Simulation summary

* reduced-density amorphous InGaZnO₄ (ρ = 4.75 g cm⁻³), In atom (bonded to 5 O; 3.92 Å from the defect) at an O vacancy (charge 0; the missing O was bonded to 2 In, 1 Ga and 1 Zn; nearest metals Zn at 1.8 Å, Ga at 1.9 Å, In at 2.6 Å, In at 2.6 Å and Ga at 3.3 Å): HSE06 on r2SCAN geometries (remark: such values missed their lab check, which had only other elements; a learned potential made the glass; the sign means little, as η is near 1) quadrupole coupling C_Q of ¹¹⁵In -244 MHz
* initially bare Si0.5Ge0.5(100), with buckled dimers (p(2×2)), after adsorbing 4.9 F per nm², reaction 1/2 F2(g) → F(surface), 1.23 nm² cell: RPBE//r2SCAN+rVV10 (remark: r2SCAN+rVV10 missed its lab check on metals; a rebuilt layer, which a real surface needn't reach; one random arrangement of the alloy) mean reaction energy (from zero up to this coverage) -4.06 eV, mean reaction energy (from 3.3 per nm² up to this coverage) -3.84 eV
* transition state of the gas-phase abstraction Rh(C2H4)2(acac) + CH3 → Rh(CH3C(O)CHC(CH2)O)(C2H4)2 + CH4, doublet path; acac: acetylacetonate: ωB97X-D3(BJ) C-H distance (breaking bond) 1.29 Å, C-H Mayer bond order (breaking bond) 0.56, C-H distance (forming bond) 1.40 Å, C-H Mayer bond order (forming bond) 0.49
* the gas-phase dissociative electron attachment e⁻ + TiMe2 → TiMe⁻ + CH3: ωB97M-V//ωB97X-D3(BJ) (remark: not checked against measurements) thermochemical threshold energy at 0 K 1.97 eV
* Co_3/SiO₂(101) (α-cristobalite, 4.9 Si-CH₃ nm⁻²), lowest flat-lying form: r2SCAN+rVV10 (remark: an atom lies within the surface; the flat form isn't level) shortest Co-Co distance within the cluster 2.27 Å, shortest distance to a surface H atom 1.75 Å, net Bader charge on the cluster 0.30 e, net Hirshfeld spin moment on the cluster 5.2 μB, adhesion energy against the free cluster frozen in this shape (positive if bound) 0.85 eV
* free-standing slab model of the anatase (I41/amd) TiO₂ (100) surface containing 8 cation layers, 2×1 cell, with 4 HF taken up on each face per 72 Å² cell: r2SCAN+rVV10 (remark: not checked against measurements) surface energy (mean of both faces, relative to the crystal and free HF at 0 K) -0.38 J/m2, energy change from the bare film (per HF taken up, negative if favorable) -1.509 eV
* gas-phase reaction MoF6 + cyclo[NHSiH2NHSiH2] → Mo(NHSiH2NHSiH2F)F5, second reactant: a molecular model of a silazane ring of two Si; surface modeled: silicon nitride: ωB97X-D3(BJ) (remark: a structure keeps a stray imaginary mode) activation entropy at 298 K and 1 bar (from separated reactants, singlet path) -185.4 J/(mol K), zero-point contribution to the activation enthalpy (from separated reactants, singlet path) 12.3 kJ/mol
* Si(100)-(2×1), with one H on each dimer atom, dicarbonyl(cyclopentadienyl)(ethyl)ruthenium adsorbed, 1.18 nm² cell, gas at 10 Pa: transition-state theory on ωB97M-V//r2SCAN+rVV10 (remark: not checked against measurements) log10 of the equilibrium fractional coverage by the intact molecule, ignoring reactions (250 °C) -8.4
* hydroxylated HfO₂ (monoclinic) (1̄11), 2.3 terminal + 2.3 bridging OH/nm^2, reaction (O)2Hf(NEtMe)2* + H2O → (O)2Hf(NEtMe)(OH)* + HNEtMe (co-reactant's ligand exchange; following O-H* + Hf(NEtMe)4 → O-Hf(NEtMe)3* + HNEtMe and then O-H* + O-Hf(NEtMe)3* → (O)2Hf(NEtMe)2* + HNEtMe; the grafted Hf is bonded to three O of the surface), 1.31 nm² cell: HSE06-D3(BJ)//r2SCAN+rVV10 (remark: not checked against measurements) adsorption energy before reaction (negative if bound) -1.26 eV, reaction energy (from the separated reactants to the separated products) 0.15 eV, reaction energy (from the separated reactants to the separated products, at the best site found) -0.58 eV, reaction energy (from the separated reactants to the adsorbed products, before desorption) -1.21 eV, desorption energy of the gaseous product 1.36 eV
* elementary step CH₂CHO* + O* → CH₂CO* + OH* on Ru(0001): r2SCAN+rVV10//rev-vdW-DF2 (remark: not checked against measurements) reaction energy (each species adsorbed separately) 0.49 eV
* O₂ adsorbed on Rh(211) already carrying 16.9 O adatoms per square nanometre, 1.07 nm² cell: rev-vdW-DF2 (remark: the surface itself rearranges; the layer rearranges into a higher form than its reference, and a lower one may exist; the layer has a lower arrangement that the search missed; may include a further rebuilding of the surface; the layer is metastable) shortest bond from adsorbate O to surface Rh 1.92 Å, O-O bond length within the adsorbate 1.34 Å
* Al in Fm-3m, Al divacancy: r2SCAN (remark: this method missed its lab check on diffusion in compounds, but not in pure metals) formation energy 1.45 eV
* La_i in a-SiN:H ([H] = 20 at.%), mean over cells' lowest sites: PBEsol on r2SCAN geometries (remark: not checked against measurements; the glass is a bond-switching model; the guest binds to a flaw of the glass in some cells; this method may prefer other sites) transition level above valence band (+3/+1) 0.61 eV
* the transition state of the gas-phase reaction MoCl5 + SiH(OSiH3)3 → Mo(Si(OSiH3)3)Cl4 + HCl, doublet path; second reactant: a molecular model of a hydride; surface modeled: silica: ωB97X-D3(BJ) (remark: another of the model's groups binds in the highest saddle, which may lie too low) Mo-Cl distance (breaking bond) 2.66 Å, Mo-Cl Mayer bond order (breaking bond) 0.61, H-Si distance (breaking bond) 1.82 Å, H-Si Mayer bond order (breaking bond) 0.25, Mo-Si distance (forming bond) 2.65 Å, Mo-Si Mayer bond order (forming bond) 0.62
* clean Si-Co-Si trilayer-terminated CoSi₂(111), Cl atom (bonded to Si and Co of the surface) of reacted InCl3 (split into Cl2In (on Co and Si) and Cl (on Co and Si)), coverage 0.91 per nm²: r2SCAN+rVV10 (remark: other products may be lower) bond length Cl-Si (to the surface) 2.16 Å, bond length Cl-Co (to the surface) 2.40 Å, height above the adsorbate-free surface's top heavy atom 1.7 Å
* gas-phase dissociative ionization e⁻ + Ru(allyl)Br(CO)2 → RuBr(CO)2 + allyl⁺ + 2 e⁻: B2GP-PLYP-D3(BJ)//ωB97X-D3(BJ) (remark: not checked against measurements) thermochemical threshold energy at 0 K 10.52 eV
* S substituting for Co at the coincidence interface of Si-terminated CoSi2(111) with bcc Ta(110), most stable site, one solute atom per 1.22 nm², matched at 5:8 surface cells, rotated by 24.7°, Ta strained by 0.5% and -1.5%: r2SCAN (remark: an idealized interface, with no sites tried inside the Ta) shortest S-Ta distance from the solute 2.36 Å, shortest S-Si distance from the solute 2.55 Å, Bader charge of the S solute -1.10 e, Voronoi volume of the S solute 16.7 Å³
* amorphous Al2O3 with 7.2 OH per nm², reaction O-H* + Mo(MeCp)(CO)2(NO) → O-Mo(CO)2(NO)* + MeCpH (Mo(MeCp)(CO)2(NO) = dicarbonyl(methylcyclopentadienyl)(nitrosyl)molybdenum) at a full inhibitor layer of acetic acid (bound by AcOH + OH* → C2H3O2* + H2O; 5.4 per nm²), 1.11 nm² cell, gas at 10 Pa: transition-state theory on r2SCAN+rVV10 (remark: not checked against measurements; one patch of a glass that a learned potential made; the reference layer relaxed to a lower form; the slab has a lower form; with estimated vibrations) log10 of the net rate per site in s⁻¹, ignoring competing reactions (150 °C) -29.3, log10 of the net rate per site in s⁻¹, ignoring competing reactions (250 °C) -24.2, log10 of the net rate per site in s⁻¹, ignoring competing reactions (350 °C) -20.6
* amorphous In-Ga-Zn-O (In:Ga:Zn = 1:3:2), O atom (bonded to 2 Ga and 1 Zn at 1.83 to 1.96 Å) (the lower in coupling of 2 such), defect-free, quenched sample 7: r2SCAN with semicore states (remark: such values missed their lab check; a learned potential made the glass) quadrupole coupling C_Q of ¹⁷O 4.51 MHz
* Cl/NH-terminated β-Si₃N₄(0001) (6.0 Cl/nm², 6.0 NH/nm²), etch step (*N)2(*NH)SiCl + HCl(g) → (*N)2SiCl2···*NH2 (HCl adding across the Si-N back bond (to *NH)), 1.50 nm² cell: r2SCAN+rVV10 (remark: charges from the smooth valence density) total Bader charge of the atoms that came from the gas (at the transition state) -0.18 e, total Bader charge of the atoms that came from the gas (with the products adsorbed) -0.24 e
* otherwise H-covered 4H-SiC(11-20), reaction N2(g) → N2* (addition to dangling bonds; one N atom bonds to each site) at two top atoms that surface each other across a trough (bare Si and bare C), 1.07 nm² cell: rev-vdW-DF2//r2SCAN+rVV10 (remark: not checked against measurements; one of the step's bonds has already formed) adsorption energy before reaction (negative if bound) -0.55 eV
* gaseous MnI3, name: manganese triiodide: B2GP-PLYP-D3(BJ)//ωB97X-D3(BJ) (remark: not checked against measurements; includes a large, rough spin-orbit shift; probably a little low, as the bonds to iodine come out too short) anion vertical detachment energy 4.69 eV
* titanium-doped Hf₀.₅Zr₀.₅O₂ in the polar Pca2_1 phase, Ti on 12.5% of cation sites, stress-free, one quasi-random Hf14Zr14Ti4O64 cell, single domain, axis 1 the long one and 3 along the polarization as counted from fluorite: r2SCAN (remark: not checked against measurements; uncertain, as one strain is very soft; functionals disagree widely) piezoelectric constant d33 -3.4 pm/V
* a-GaZnO (Ga:Zn = 1:5), O vacancy holding one H (charge 0; as H on metal; the missing O was bonded to 4 Zn; nearest metals Zn at 1.7 Å, Zn at 2.1 Å, Zn at 2.2 Å, Zn at 2.7 Å and Ga at 3.2 Å): HSE06 (remark: not checked against measurements; a learned potential made the glass; it may ionize in a larger cell) energy relative to the mean of the two neighbouring charge states (positive if this form is never stable) 0.13 eV
* monoclinic ZrO₂(1̄11) hydroxylated to 4.5 bridged OH groups/nm², C atom (in C5H7O2; bonded to O and 2 C; one of 2 alike) of reacted acetylacetone (enol) (split into C5H7O2 (on Zr) and H (on O)), coverage 0.75 per nm²: r2SCAN on r2SCAN+rVV10 geometries (remark: other products may be lower; less sure, as electrons probably drifted into a level that the hole pulls down) Bader charge of C (with the core hole, counting its charge) -0.35 e, adsorbate's gain of Bader electrons with the core hole (which overstates the charge transfer) 0.23
* 180-degree domain wall lying in (010) in ferroelectric Pca21 Hf₀.₅Zr₀.₅O₂, with the tetragonal pattern reversed and the polar layers in register, which is locally Pbca, cations ordered in planes that alternate along c, at -1% biaxial strain across the polar axis: PBEsol (remark: not checked against measurements) wall energy -41.8 mJ/m², barrier for the whole wall to move one step (with oxygen crossing the cation plane) 197.9 mJ/m², change in polarization across the wall (with oxygen crossing the cation plane) 132.8 μC/cm²
* tetragonal HfO₂ (P42/nmc) whose cation sites are 6.25% Al and 3.12% Ce and whose O sites are 1.56% vacant for charge compensation, stress-free, one quasi-random Hf29Al2CeO63 cell: LDA (remark: not checked against measurements; the tetragonal cell is distorted, and is tetragonal only on average) shortest edge of the pseudocubic cell 5.009 Å, middle edge of the pseudocubic cell 5.028 Å, longest edge of the pseudocubic cell 5.117 Å
* gas-phase dissociation TeHPh⁻ → TePh⁻ + H: ωB97M-V//ωB97X-D3(BJ) (remark: not checked against measurements; the ion is at best metastable) dissociation energy at 0 K 0.44 eV
* gas-phase dissociative ionization e⁻ + Mo(MeCp)(CO)(NO) → Mo(CO)(NO) + MeCp⁺ + 2 e⁻: r2SCAN-D4//ωB97X-D3(BJ) (remark: not checked against measurements; the double hybrid and the other functionals disagree; a ground state's spin is unsure) thermochemical threshold energy at 0 K 12.12 eV
* periodic bulk crystal of LaF₃ in P-3c1, etch reaction LaF3(s) + CH3OH(g) → LaF2(OCH3)(g) + HF(g): rev-vdW-DF2//r2SCAN+rVV10 (remark: only r2SCAN+rVV10 has a lab check's verdict) overall reaction energy per atom removed 4.53 eV
* clean Cu(111), ordered monolayer of the alcohol C4H10O (R-OH → RO* + ½ H2, R = butyl), 3.64 molecules per nm², 1 per cell: optB88-vdW on rev-vdW-DF2 geometries (remark: this kind of calculation missed its lab check; such changes were mostly too negative; noisy by about 0.05 eV) change in work function on coating -1.45 eV
* HfRhSi in Pnma, r2SCAN structure, axes b < a < c: PBEsol + Boltzmann transport with a constant relaxation time (remark: the same calculation in r2SCAN missed its lab check on Hall coefficients for a constant mean free path; a component's sign depends on the scattering that is assumed) ordinary weak-field Hall coefficient at 295 K (negative if electron-like) (field along a) 0.432 ×10⁻¹⁰ m³/C, ordinary weak-field Hall coefficient at 295 K (negative if electron-like) (field along b) 3.20 ×10⁻¹⁰ m³/C, ordinary weak-field Hall coefficient at 295 K (negative if electron-like) (field along c) 1.01 ×10⁻¹⁰ m³/C, ordinary weak-field Hall coefficient at 295 K (negative if electron-like) (averaged over directions) 1.55 ×10⁻¹⁰ m³/C